{"compound": "TaNiP", "space_group": "Pnma", "system": "(210)-oriented surface", "method": "the study of adsorption in HSE06+D4 (starting from r2SCAN's structures)", "adsorption energy of Cl by HSE06+D4 [eV]": -1.81, "adsorption energy of OH by HSE06+D4 [eV]": -1.35, "adsorption energy of Cl less that of OH by HSE06+D4 [eV]": -0.45}
{"compound": "TiGeTe", "space_group": "P4/nmm", "system": "(001)-oriented surface", "method": "the study of adsorption in HSE06+D4 (starting from r2SCAN's structures)", "adsorption energy of Cl by HSE06+D4 [eV]": 0.38}